DFT results

With r²SCAN on HSE06 geometries, we obtain for a substitutional N dopant adjacent to a substitutional Ge dopant (N_Si–Ge_Si) in Si (charge 0, spin 1/2, about C3v symmetry, nucleus: Si with 4 Si at 2.35 to 2.36 Å, 7.6 Å from the atom with the most spin, mean of 3 alike) (remark: sensitive to the k-mesh) a spin density integrated over the atom's Voronoi cell of 0.008 electrons. With r²SCAN on HSE06 geometries, we obtain for Cu in an interstitial position adjacent to C substituting for O (Cu_i–C_O) in low quartz (O2Si) (charge +1, spin 1, about C1 symmetry, nucleus: Si with 3 O at 1.60 to 1.68 Å and 1 C at 1.79 Å, 1.79 Å from the atom with the most spin) (remark: the ground state is unsure) a spin density integrated over the atom's Voronoi cell of 0.024 electrons. Calculations on O substituting for C adjacent to O substituting for C (O_C–O_C) in 4H-CSi (P6_3mc, No. 186) (4H polytype, charge +1, spin 1/2, on the hexagonal site of C and the hexagonal site of C, about C1 symmetry, nucleus: Si with 4 C at 1.87 to 1.88 Å, 3.01 Å from the atom with the most spin) with PBEsol on HSE06 geometries (remark: this charge is never the stable one) yield a spin density integrated over the atom's Voronoi cell of 0.029 electrons. Calculations on Ta on Hf's site in monoclinic HfO2 (P21/c) (charge -1, spin 1, about C1 symmetry, nucleus: Hf with 7 O at 2.06 to 2.24 Å, 4.04 Å from the atom with the most spin) with PBEsol on HSE06 geometries yield a spin density integrated over the atom's Voronoi cell of 0.013 electrons. With PBEsol on HSE06 geometries, we obtain for Cr substituting for Ga (Cr_Ga) in beta-Ga2O3 (charge 0, spin 3/2, on the Ga site with 6 O at a mean 2.00 Å, about Cs symmetry, nucleus: Cr with 6 O at 1.96 to 2.04 Å, part of the defect and with the most spin) a spin density integrated over the atom's Voronoi cell of 2.775 electrons. With PBEsol on HSE06 geometries, we obtain for H in an interstitial position adjacent to H in an interstitial position (H_i–H_i) in A-type La2O3 (charge -1, spin 1/2, about C2 symmetry, nucleus: La with 7 O at 2.35 to 2.76 Å, 4.81 Å from the atom with the most spin, mean of 2 alike) (remark: this charge is never the stable one) a spin density integrated over the atom's Voronoi cell of 0.005 electrons. Calculations on Cu substituting for Ti (Cu_Ti) in rutile O2Ti (P4_2/mnm, No. 136) (charge -1, spin 1, about D2h symmetry, nucleus: Ti with 6 O at 1.92 to 2.04 Å, 3.52 Å from the atom with the most spin, mean of 4 alike) with HSE06 yield a spin density integrated over the atom's Voronoi cell of 0.002 electrons, a local p-channel spin population (PAW-sphere projection) of 0.001 electrons and a d-orbital spin population in the atom's PAW sphere of 0.001 electrons. With HSE06, we obtain for O substituting for N adjacent to Mg substituting for Si (O_N–Mg_Si) in β-N4Si3 (charge +1, spin 1, on the N site with 3 Si at a mean 1.74 Å, about C1 symmetry, nucleus: Si with 4 N at 1.71 to 1.74 Å, 4.12 Å from the atom with the most spin) a spin density integrated over the atom's Voronoi cell of -0.002 electrons, a s-projected spin magnetization within the atom's PAW sphere of -0.003 electrons, a local p-channel spin population (PAW-sphere projection) of -0.008 electrons and a d-orbital spin population in the atom's PAW sphere of 0.005 electrons.